Calculated properties

According to r2SCAN, Ag₃In (P6₃/mmc, no. 194) has a resistivity at 300 K of a square wire 8 nm wide in r2SCAN of 15.7 μΩ cm.
At the r2SCAN level, ordered ScMg₁.₅Cd₁.₅ (R3m, no. 160) shows a resistivity at 300 K of a square wire 8 nm wide in r2SCAN of 33.2 μΩ cm.
According to r2SCAN, LaRu2SiP (I4mm) has a resistivity at 300 K of a square wire 8 nm wide in r2SCAN of 23.7 μΩ cm.
At the r2SCAN level, ZrNiPt2 (P4/mmm) shows a resistivity at 300 K of a square wire 8 nm wide in r2SCAN of 38.0 μΩ cm.
According to r2SCAN, LuScS₂ (R3̄m, no. 166) has a resistivity at 300 K of a square wire 8 nm wide in r2SCAN of 46.7 μΩ cm.
According to r2SCAN, BaRu₂P₂ (I4/mmm, no. 139) has a resistivity at 300 K of a square wire 8 nm wide in r2SCAN of 40.3 μΩ cm.
According to r2SCAN, TiGa3 (I4/mmm) has a resistivity at 300 K of a square wire 8 nm wide in r2SCAN of 27.4 μΩ cm.
According to r2SCAN, ordered Na₀.₅Li₀.₅Pd (P6̄m2, no. 187) has a resistivity at 300 K of a square wire 8 nm wide in r2SCAN of 9.0 μΩ cm.
At the r2SCAN level, K2PdC6Sb2 (P-3m1) shows a resistivity at 300 K of a square wire 8 nm wide in r2SCAN of 27.8 μΩ cm.
At the r2SCAN level, Ni₅Be₃H (P4/mmm, no. 123) shows a resistivity at 300 K of a square wire 8 nm wide in r2SCAN of 18.5 μΩ cm.
According to r2SCAN, Cu₆AlSn (Pmm2, no. 25) has a resistivity at 300 K of a square wire 8 nm wide in r2SCAN of 13.4 μΩ cm.
At the r2SCAN level, inverse perovskite Sc₃AlN shows a resistivity at 300 K of a square wire 8 nm wide in r2SCAN of 55.1 μΩ cm.